Calculated properties

At the r²SCAN level, orthorhombic PdHf4N2 in Cmcm shows a states at the Fermi level of 0.45 per eV per atom.

According to r2SCAN+rVV10, monoclinic AsO2 (arsenic dioxide) in P21/m has a mean electron effective mass of 0.77 electron masses.

At the r²SCAN level, monoclinic AuPbLiS2 in P2/c shows a calculated least direct gap of 1.61 eV and a calculated band gap with spin-orbit coupling of 0.61 eV.

According to r2SCAN+rVV10, monoclinic C10H10Cl2CuN2 in P21/c has an electrons per atom (filled shells, C 2p) of 2.9, a band centre from the valence band top (filled shells, C 2p) of -5.47 eV, an electrons per atom (filled shells, Cl 3p) of 5.6 and a band centre from the valence band top (filled shells, Cl 3p) of -1.81 eV.

At the r²SCAN level, CoPt6Ge in Fmmm shows a states at the Fermi level per eV per atom of its element (Co 3d) of 0.44, a states at the Fermi level per eV per atom of its element (Pt 5d) of 0.69, a states at the Fermi level per eV per atom of its element (Ge 4s) of 0.099 and a states at the Fermi level per eV per atom of its element (Ge 4p) of 0.12.

At the HSE level, monoclinic AgAsOS in P21 shows a calculated band gap of 2.8 eV.

According to r²SCAN, Ti3Mo2Si3 in Amm2 has a plasma frequency of 2.01 eV, a rms Fermi velocity of 2.02 ×10⁵ m/s, a resistivity times mean free path of 27.2 ×10⁻¹⁶ Ω m², a lowest plasma frequency of 1.63 eV, a highest plasma frequency of 2.58 eV and a resistivity times mean free path along best axis of 17.7 ×10⁻¹⁶ Ω m².

At the r2SCAN + spin-orbit coupling level, orthorhombic Mo2Ca3Ba3N8 in P212121 shows a valence spin splitting of 0.00 meV and a conduction spin splitting of 7 meV.

At the r²SCAN level, rhombohedral Sr3In2Se6O18 in R-3c shows a nearest neighbours (Se–O) of 1.67 Å, a nearest neighbours (In–O) of 2.15 Å and a nearest neighbours (Sr–O) of 2.57 Å.

According to r²SCAN, Ba2Eu2ZnPtO8 in Pnma has a nearest neighbours (Zn–O) of 1.93 Å, a nearest neighbours (Pt–O) of 2.02 Å, a nearest neighbours (Eu–O) of 2.30 Å and a nearest neighbours (Ba–O) of 2.62 Å.

At the HSE level, orthorhombic UScTe3 in Cmcm shows a calculated band gap of 0.0 eV.

According to GW (G0W0@r2SCAN), orthorhombic Zn2MgS3 in Imm2 has a calculated least direct gap of 4.23 eV, a quasiparticle weight at valence top of 0.78, a quasiparticle weight at conduction bottom of 0.82, a calculated band gap with spin-orbit coupling of 4.21 eV and a calculated least direct gap with spin-orbit coupling of 4.21 eV.

According to r2SCAN + spin-orbit coupling, Fe3NiP2 in Pmc21 has a magnetic anisotropy constant of 0.25 MJ/m³, a magnetic anisotropy energy of 0.034 meV per magnetic atom, a magnetic anisotropy field of 0.87 T, a magnetic hardness parameter of 0.77, a bound on the energy product of 105 kJ/m³ and a spin magnetisation of 0.73 T.

At the r²SCAN level, monoclinic BiSr4O7 in P21 shows a field gradient Vzz (Bi) of -12.6 ×10²¹ V/m², a field gradient's asymmetry (Bi) of 0.75, a quadrupole coupling size (Bi) of 128 MHz and a highest NQR line (Bi) of 20.4 MHz.

According to r2SCAN+rVV10, trigonal Eu2CaI6 in P-31m has a net magnetic moment of 1.6 μB per atom.

At the r²SCAN level, tetragonal Ru5V4Ti in P4/mmm (remark: metallic, and in good metals electrons carry most of the heat) shows a bulk over shear modulus of 2.38, a longitudinal sound speed of 6.42 km/s, a transverse sound speed of 3.33 km/s, a mean sound speed of 3.73 km/s, a Debye temperature of 464 K and a minimum lattice thermal conductivity of 1.3 W/(m K).